{"compound": "tetragonal MoSi2 (molybdenum disilicide)", "space_group": "I4/mmm, no. 139", "system": "La substitutional on Si (LaSi), chemical potentials bounded by the elemental phases or spontaneous vacancy formation, competing compounds not considered", "method": "optB86b-vdW on r2SCAN geometries", "remark": "not checked against measurements; may not be converged with the cell's size", "solution energy (Mo-rich, La from bulk La) [eV]": 3.68, "solution energy (Si-rich, La from bulk La) [eV]": 4.37}
{"compound": "3C-silicon carbide", "space_group": "F-43m, no. 216", "system": "Cu substitutional on Si (CuSi), 3C polytype, charge -2, spin 1/2, about C1 symmetry, nucleus: Cu with 4 C at 2.01 to 2.04 Å, part of the defect and with the most spin", "method": "PBEsol on HSE06 geometries", "net spin on the atom (in its Voronoi cell) [electrons]": 0.302}
{"compound": "RuO4 at the mono-H-terminated Si(110) surface, one H per topmost Si", "system": "intact molecule, surface coverage 0.80 nm^-2", "method": "r2SCAN+rVV10", "remark": "not checked against measurements; at best metastable, as a reacted form is lower in r2SCAN+rVV10; a bond of the surface opens", "adsorption energy (negative if bound) [eV]": -2.80}
{"compound": "the reaction SiHI3* → SiI3* + H* on Si-terminated Mo5Si3(110)", "method": "harmonic transition-state theory on RPBE//rev-vdW-DF2", "remark": "it probably has a faster way to split; DFT didn't follow the whole path", "log10 of the backward rate constant in s⁻¹ (300 °C, per site at unit coverages)": 0.7, "log10 of the reaction probability per collision from the gas (300 °C)": -11.5}
{"compound": "solid NiO", "space_group": "Fm-3m", "system": "etch reaction NiO(s) + 2 HCl(g) + PMe3(g) → NiCl2(PMe3)(g) + H2O(g)", "method": "RPBE//r2SCAN+rVV10", "remark": "only r2SCAN+rVV10 has a lab check's verdict; a structure isn't fully relaxed; another spin state is close in energy", "overall reaction energy per atom removed [eV]": -1.75}
{"compound": "hydroxylated β-Ga2O3(010) at a terminal OH coverage of 5.8 nm⁻² and a bridging OH coverage of 5.8 nm⁻²", "system": "surface Ga atom (bonded to 5 O, and to F of the adsorbate; 1.9 Å below the adsorbate-free surface's top heavy atom; Ga-O 1.88 to 2.07 Å, Ga-adsorbate F 2.14 Å) beside intact adsorbed MoF6, θ = 0.73 nm⁻²", "method": "PBEsol ΔSCF on r2SCAN+rVV10 geometries", "remark": "its lab check passed, but had no case like this; at best metastable, as a reacted form is lower; a bond of the surface opens", "core-level Ga 2p3/2 binding-energy shift (relative to the substrate's own line) [eV]": 0.10}
{"compound": "otherwise clean AlN(10-10) surface", "system": "reaction H2O(g) + H* → OH* + H2(g) (exchange with a surface group; the molecule's H atom bonds to the surface group's H atom, and the rest of the molecule stays on the surface) at a surface Al atom, 1.23 nm² surface cell", "method": "RPBE//r2SCAN+rVV10", "remark": "not checked against measurements", "adsorption energy before reaction (negative if bound) [eV]": -1.02, "reaction energy (from the separated reactants to the separated products) [eV]": -0.93, "reaction energy (from the separated reactants to the adsorbed products, before desorption) [eV]": -0.96, "desorption energy of the gaseous product [eV]": 0.03}
{"compound": "substitutional Si on the C site near the Al2O3/4H-SiC(0001) interface", "system": "Al2O3 on C-face 4H-SiC(000-1), interface 2, 5.8 Å deep in the 4H-SiC, site with 4 Si neighbours", "method": "HISS", "remark": "one site in one model; shallow levels aren't counted", "stable charge with the Fermi level at the VBM of 4H-SiC [e]": 1, "stable charge with the Fermi level at the CBM of 4H-SiC [e]": 0.00}
{"compound": "polar orthorhombic (Pca21) ZrO2 with Tb on 12.5% of the cation sites and compensating vacancies on 3.12% of the O sites", "system": "stress-free, one quasi-random Zr28Tb4O62 cell", "method": "DFT-r2SCAN", "remark": "not checked against measurements; a more distorted form of the stress-free polar phase is lower", "lattice constant a [Å]": 5.305, "lattice constant b [Å]": 5.118, "lattice constant c [Å]": 5.174}
{"compound": "(111) twin grain boundary in MnP-type NiSi decorated with interstitial F atoms", "system": "areal solute density 0.88 atoms/nm²", "method": "PBEsol + Landauer transport", "remark": "the same calculation in r2SCAN missed its lab check on pure metals' clean boundaries; may not be converged", "specific resistance added to the clean boundary's [fΩ m²]": 0.12, "specific resistance [fΩ m²]": 1.59, "mean electron reflection probability [%]": 49.7, "Landauer conductance per area [×10¹⁵ S/m²]": 0.3126}
{"compound": "HfO2", "space_group": "P42/nmc", "system": "Rh on Hf's site", "method": "DD-RSH-CAM", "zero phonon line (electron capture at charge 0) [eV]": 4.40, "relaxation energy (electron capture at charge 0) [eV]": 1.10, "mean phonon energy (electron capture at charge 0) [meV]": 79, "classical barrier to nonradiative capture (electron capture at charge 0) [eV]": 2.49, "emission peak if radiative (electron capture at charge 0) [eV]": 3.30, "emission width at 300 K (electron capture at charge 0) [eV]": 0.73}
{"compound": "amorphous SiO2 with 4.1 OH groups/nm²", "system": "C atom (in C2H7O2Si; bonded to 3 H and O) of the adsorbed product of the step O-SiMe(OMe)2* + H2O → O-SiMe(OH)(OMe)* + MeOH (earlier: SiMe(OMe)3 binds at O-H and loses OMe as MeOH), θ = 0.69 nm⁻²", "method": "r2SCAN ΔSCF on r2SCAN+rVV10 geometries", "remark": "not checked against measurements; one small patch, and a learned potential made the glass; the surface is metastable, as it has a lower form; the product may have lower forms", "core-level C 1s binding-energy shift (relative to C bonded to 3 H and O in gaseous SiMe(OMe)3) [eV]": 0.04, "initial-state part of the C 1s shift (relative to C bonded to 3 H and O in gaseous SiMe(OMe)3) [eV]": 0.75, "final-state (screening) part of the C 1s shift (relative to C bonded to 3 H and O in gaseous SiMe(OMe)3) [eV]": -0.71}
{"compound": "amorphous ZrO2", "system": "reaction Zr-O + H2S → Zr-SH + H-O of one molecule with one Zr-O bond, at one 2.01 Å bond picked for a low transition state, with the attacked Zr bonded to 6 O, and the leaving O to 3 Zr at angles of 99° and 151° to the bond", "method": "PBE0-D3(BJ) on r2SCAN+rVV10 geometries", "remark": "a learned potential made the glass; the highest of 2 saddles; the attacked bond doesn't fully break; a higher saddle may lie on the way", "calculated gap of the cell at Γ (at the transition state) [eV]": 5.36}
{"compound": "the reaction CH3OH* → CH3O* + H* on Rh(111) precovered with 1.9 (Cp) per nm²", "system": "1.57 nm² cell", "method": "r2SCAN+rVV10//rev-vdW-DF2", "remark": "the same calculation in rev-vdW-DF2 missed its lab check on clean surfaces' barriers; the slab's lower magnetic state isn't used; it binds differently on the clean surface; the clean surface's cell may differ in width", "energy of the transition state less that on the clean surface, both relative to the gas [eV]": -0.03}
{"compound": "rhombohedral PtCoO2 (platinum cobalt oxide)", "space_group": "R-3m, no. 166", "system": "delafossite structure, in shear on (0001) along [0-110], other stresses relaxed", "method": "DFT-r2SCAN", "remark": "run without spin, though a magnetic state lies lower at the highest stress", "volume change (at 21% shear strain) [%]": -1.0, "volume change (at 24.5% shear strain) [%]": -1.3, "volume change (at 28% shear strain) [%]": -1.5, "volume change (at 31.5% shear strain) [%]": -1.6, "volume change (at 35% shear strain) [%]": -1.6, "volume change (at 38.5% shear strain) [%]": -1.1}
{"compound": "wurtzite gallium nitride", "system": "P–P defect pair (PN–PN), charge 0, Cs symmetry, local vibrational mode: the highest of 4, mainly a stretch of Ga-P, in a phonon gap", "method": "HSE06 at r2SCAN's lattice", "remark": "its lab check passed, but had no case like this", "harmonic wavenumber [cm-1]": 493}